DFT-PBE predicts that monoclinic Li3Ga2AlO6 (C2/m, monoclinic) has a computed smallest direct gap of 4.996 eV. DFT-PBE gives a neutral iron vacancy defect (Vac_Fe) in rhombohedral Lu2FeAl3 (R-3m, rhombohedral) (24-atom cell) a mean outward shift of the defect site's first shell of neighbours of 0.046 Å and a largest shift of a host atom of 0.057 Å. DFT-PBEsol predicts that a trigonal InGa2As2Sb(11-20) slab (P3m1, trigonal) (6.4 Å film) has an electron affinity of 4.53 eV. DFT (r2SCAN) gives the (10-10) surface of Mg5In (P-62m) (9.6 Å film) a work function of 3.57 eV. DFT-PBE predicts that neutral antisite silicon on the nickel sublattice (Si_Ni) in tetragonal TiNiSi2 (P4/mmm, tetragonal) (32-atom cell, from the pure elements) (remark: doubtful: it includes the strain energy of another functional's geometry) has a defect formation energy of 1.32 eV. r²SCAN+rVV10 predicts that MoPt2-type VNi2 has a density of states within about 0.2 eV of the Fermi level of 0.811 states/eV per atom and a mean Fermi velocity of 3.652 10⁵ m/s. DFT (LDA) predicts that monoclinic SrSnO2 (P21/c, monoclinic) (remark: doubtful: it includes the strain energy of another functional's geometry) has an energy of formation of -2.33 eV per atom. DFT-PBE gives a nanosheet of GeSSe (remark: doubtful) an ionization potential of 6.06 eV. DFT-PBE predicts that trigonal Al2B2P3N (P3m1, trigonal) has a density of states within about 0.4 eV of the Fermi level of 0.084 states/eV per atom. DFT (r2SCAN) gives trigonal Na6SO5 (P3, trigonal) a mean electron mass of 0.60 electron masses. DFT-PBE gives an orthorhombic ScNbSi2(010) slab (Pmn21, orthorhombic) (13.9 Å film) an electron affinity of 2.17 eV. DFT-PBEsol predicts that tetragonal TaTiC2 (P4/mmm, tetragonal) has a density of states within about 0.2 eV of the Fermi level of 0.302 states/eV per atom and a mean Fermi velocity of 6.784 10⁵ m/s.